First-principles data

amorphous InGaZnO4 of low density (5.24 g/cm³), O atom (bonded to 2 In and 1 Ga; 3.41 Å from the defect) at an O vacancy (charge +2; the missing O was bonded to 1 In, 1 Ga and 1 Zn; nearest metals Ga at 2.1 Å, In at 2.4 Å, Zn at 2.4 Å, Zn at 2.8 Å and In at 3.2 Å) by LAK on r2SCAN geometries (remark: such values missed their lab check; a learned potential made the glass) → ¹⁷O C_Q 4.76 MHz